Q: What does PBEsol on r2SCAN geometries give for Nb on Ta's site at the coherent twin boundary on (112) in Ta in Im-3m (after sliding sideways from the ideal structure) (remark: not checked against measurements)?
A: The E_seg at the site nearest the fault plane, negative for binding is 0.046 eV and the segregation energy at the lowest-energy site near the fault (negative = bound) is -0.033 eV.

Task: estimate the r2SCAN+rVV10 result for hexagonal wurtzite AlN having Ca on 18.8% of its cation sites and compensating vacancies on 6.25% of its N sites (stress-free, one quasi-random Al39Ca9N45 cell).
Answer: ECN of Al 3.8, mean bond distance of Al to its bonded neighbours 1.893 Å, ECN of Ca 3.6, mean bond distance of Ca to its bonded neighbours 2.304 Å, ECN of N 3.5 and mean bond distance of N to its bonded neighbours 1.903 Å

Q: What does B2GP-PLYP-D3(BJ)//ωB97X-D3(BJ) give for the gas-phase dissociative ionization e⁻ + Hf(NMe2)2(OH) → Hf(NMe2)2⁺ + OH + 2 e⁻ (remark: not checked against measurements)?
A: The 0 K thermochemical limit for the reaction is 11.16 eV.

Q: What does RPBE//rev-vdW-DF2 give for CHCHCHC on W(110) (remark: the same calculation in rev-vdW-DF2 missed its lab check)?
A: The formation energy relative to CH4(g) and H2(g) is 3.59 eV.

Q: What does GGA-PBEsol give for wurtzite Al0.67Sc0.33N with Y on 12.5% of the cation sites (stress-free, one quasi-random Al26Sc16Y6N48 cell, uniform polarization reversal through the layered hexagonal structure)?
A: The ferroelectric polarization Ps along c, half of the total reversal 2P_s is 91.4 μC cm⁻².

Task: estimate the PBEsol + harmonic transition-state theory on rescaled r2SCAN geometries and vibrations result for an extra N atom in amorphous WSi2 (mean over cells, no tunneling) (remark: not checked against measurements; for H in metallic glasses such barriers are mostly above the measured ones; a learned potential made the glass; may be off by several orders of magnitude).
Answer: lg(D/(m²·s⁻¹)) at 25 °C -39.1, lg(D/(m²·s⁻¹)) at 100 °C -32.6 and lg(D/(m²·s⁻¹)) at 400 °C -21.0

Task: estimate the PBEsol on HSE06 geometries result for an interstitial H atom (H(i)) in alpha-quartz germanium oxide in P3121 (charge 0, spin 1/2, about C1 symmetry, nucleus: Ge with 4 O at 1.73 to 1.75 Å, 3.21 Å from the atom with the most spin) (remark: this charge is never the stable one; the isotropic part lacks core polarization).
Answer: isotropic ⁷³Ge hyperfine constant -49.2 MHz and anisotropic ⁷³Ge hyperfine coupling constant b (A∥ = a + 2b) -0.85 MHz

Task: estimate the RPBE//rev-vdW-DF2 result for the reaction cyclo[CH(O)CHCHCHCH]* → (Cp)* + O* on Rh(111) (remark: not checked against measurements).
Answer: reaction energy for separately adsorbed reactants and products -0.95 eV

Task: estimate the DD-PBE0 on HSE06 geometries result for a pair made of an interstitial O atom and C replacing Si (O(i)–C(Si)) in beta-silicon nitride (charge -1, spin 1/2, about C1 symmetry) (remark: this charge is never the stable one).
Answer: N↑ − N↓ summed over all C atoms 0.00 electrons, N↑ − N↓ summed over all N atoms 0.98 electrons, N↑ − N↓ summed over all O atoms 0.00 electrons and N↑ − N↓ summed over all Si atoms 0.02 electrons

Task: estimate the PBE0-D3(BJ)//ωB97X-D3(BJ) result for gaseous SeF5 (name: selenium pentafluoride) (remark: not checked against measurements).
Answer: ionization energy without geometry relaxation 12.30 eV, AIE 10.88 eV, EA (vertical) 3.93 eV and anion VDE 5.83 eV

Q: What does HSE06//r2SCAN+rVV10 give for the reaction HF(g) → HF(surface, split or whole) on hydroxylated anatase TiO2(001) at 4.7 terminal OH per 100 Å² after adsorbing 1.6 HF per 100 Å² (1.28 nm² cell) (remark: not checked against measurements; a rebuilt layer, which a real surface needn't reach)?
A: The ΔEr averaged over coverage from 0 to this value is -0.95 eV and the mean differential reaction energy over the coverage step from 0.8 per nm² to this coverage is -0.83 eV.

Q: What does scalar-relativistic r2SCAN give for the B + Tl system (two neutral atoms in free space) (lowest electronic state found)?
A: The HOMO energy at 0.2 Å is -7.07 eV, the HOMO energy at 0.25 Å is -6.98 eV, the HOMO energy at 0.3 Å is -6.62 eV, the HOMO energy at 0.35 Å is -6.30 eV, the HOMO energy at 0.4 Å is -6.16 eV and the HOMO energy at 0.45 Å is -6.10 eV.

Task: estimate the HSE06 result for an interstitial Ru atom (Ru(i)) in trigonal LN (remark: a lower state may be missing; less sure for a partly filled d or f shell; an unsure finite-size correction; the carriers may be the host's own; a charge may not be stable; the host's gap is unsure; this method missed its lab check).
Answer: (6+/5+) defect level above the top of the valence band 0.41 eV and (6+/5+) defect level below the bottom of the conduction band 4.82 eV

Task: estimate the optB88-vdW//rev-vdW-DF2 result for (CH3)3CN adsorbed on Mo/N-terminated β-Mo2N(001) (remark: the same calculation in rev-vdW-DF2 missed its lab check).
Answer: formation energy relative to CH4(g), NH3(g) and H2(g) 1.28 eV

Q: What does r²SCAN give for a pair made of an O vacancy and Ge replacing Si (V(O)–Ge(Si)) in α-quartz silicon dioxide in P3221 (charge 0) (remark: such values missed their lab check)?
A: The O 1s binding energy shift from the defect-free crystal in the initial-state approximation, for one atom 2.1 Å from the defect centre (lower value of 2 site types at this distance) is -0.24 eV, the initial-state ΔEB(O 1s) w.r.t. perfect crystal (one atom at r = 2.1 Å from defect center, higher-valued of 2 site types at this r) is -0.17 eV, the initial-state ΔBE(O 1s) vs. defect-free crystal (single atom at r = 2.2 Å from defect center) is -0.36 eV, the O 1s binding energy shift from the defect-free crystal in the initial-state approximation, for one atom 2.8 Å from the defect centre (lower value of 2 site types at this distance) is 0.28 eV, the initial-state ΔEB(O 1s) w.r.t. perfect crystal (one atom at r = 2.8 Å from defect center, higher-valued of 2 site types at this r) is 0.35 eV and the initial-state ΔBE(O 1s) vs. defect-free crystal (single atom at r = 2.9 Å from defect center) is 0.39 eV.

Task: estimate the r²SCAN result for an O atom (bonded to 2 In and 2 Zn; 3.12 Å from the defect) at interstitial H (charge -1; as a hydroxyl; nearest metals Zn at 2.5 Å, Ga at 2.7 Å, In at 2.9 Å, Ga at 3.3 Å and Ga at 3.6 Å) in a-InGaZnO4 at a low density of 5.24 g/cm³ (remark: such values missed their lab check; a learned potential made the glass; metals trap two of the electrons, and in HSE06 such forms are almost never as stable as charge +1; includes a lasting rearrangement of the glass).
Answer: ¹⁷O C_Q 2.19 MHz and asymmetry parameter η of the electric field gradient tensor 0.63

Q: What does HSE06 on r2SCAN geometries give for an O atom (bonded to 4 In at 2.10 to 2.25 Å) in a-InGaZnO (In:Ga:Zn = 10:1:1) (defect-free, quenched sample 2) (remark: such values missed their lab check; a learned potential made the glass)?
A: The ¹⁷O C_Q is 2.02 MHz.

Q: What does HSE06 on r2SCAN+rVV10 geometries give for Ge-doped t-ZrO2 (P42/nmc, 6.25% Ge on cation sites) (clamped to the polar phase's (001) plane at -3% biaxial strain, in its own lowest orientation, one quasi-random Zr30Ge2O64 cell) (remark: not checked against measurements)?
A: The computed band-gap energy (counting any defect levels) is 5.83 eV.

Q: What does harmonic transition-state theory on RPBE//rev-vdW-DF2 give for the reaction CH3OH* → CH3* + OH* on Si-terminated PtSi(011) (axes b < a < c)?
A: The log10 of the rate constant of the forward reaction in s⁻¹ at 200 °C is 6.7, the log10 of the rate constant of the forward reaction in s⁻¹ at 300 °C is 7.9, the log10 of the rate constant of the forward reaction in s⁻¹ at 400 °C is 8.8, the log10 of the site-normalized backward rate constant in s⁻¹ at unit coverages, 300 °C is -15.3 and the log₁₀ of the surface reaction probability per collision from the gas phase at 300 °C is -6.7.

Task: estimate the rev-vdW-DF2 result for the elementary step CHNH2* + * → CHNH* + H* on Co(0001) (remark: this method missed its lab check).
Answer: energy barrier for the surface reaction from the adsorbed initial state 0.86 eV

Task: estimate the r2SCAN+rVV10//rev-vdW-DF2 result for the reaction TiCl4* + Al* → TiCl3* + AlCl* on Al-terminated γ-TiAl(110) (remark: the same calculation in rev-vdW-DF2 missed its lab check; the saddle is only one stage's, and another may be higher; DFT didn't follow the whole path; the slab's lower magnetic state isn't used).
Answer: ΔE‡ from the separately adsorbed reactants 0.22 eV

Task: estimate the HSE06 on r2SCAN geometries result for an H atom (neighbours Ga at 1.60 Å (which has 3 O), Zn at 1.78 Å (3 O); nearest O at 2.52 and 2.63 Å) at an O vacancy holding two H (charge +2; as one H on metal and a hydroxyl; the missing O was bonded to 1 Ga and 3 Zn; nearest metals Ga at 1.7 Å, Zn at 2.0 Å, Zn at 2.1 Å, Zn at 2.4 Å and Ga at 3.3 Å) in amorphous In-Ga-Zn oxide (In:Ga:Zn = 1:3:6) (remark: such values missed their lab check, which had only other elements; a learned potential made the glass; includes a lasting rearrangement of the glass).
Answer: ²H quadrupole coupling constant C_Q 0.080 MHz and asymmetry parameter η of the electric field gradient tensor 0.27

Task: estimate the HSE06 on r2SCAN geometries result for an In atom (bonded to 5 O; to 6 O without the defect; 2.51 Å from the defect) at interstitial H (charge +1; as a hydroxyl; nearest metals Ga at 2.4 Å, In at 2.5 Å, Ga at 2.5 Å, In at 2.6 Å and In at 3.3 Å) in amorphous ternary oxide containing indium and gallium in a mole ratio of 3 to 1 (remark: such values missed their lab check, which had only other elements; a learned potential made the glass).
Answer: quadrupole coupling constant C_Q of ¹¹⁵In 176 MHz

Q: What does HSE06 + Boltzmann transport with a constant mean free path give for VRh in P4/mmm (r2SCAN structure) (remark: not checked against measurements; the lattice has imaginary phonons at 295 K in one or more functionals)?
A: The Δρ⊥/ρ0 (orbital, averaged over three axes, Bλ = 100 T·nm) is 0.31 %, the Δρ⊥/ρ0 (orbital, averaged over three axes, Bλ = 1000 T·nm) is 9.8 %, the orbital contribution to the longitudinal magnetoresistance at Bλ = 100 T nm, averaged over x, y and z is 0.12 % and the orbital contribution to the longitudinal magnetoresistance at Bλ = 1000 T nm, averaged over x, y and z is 3.9 %.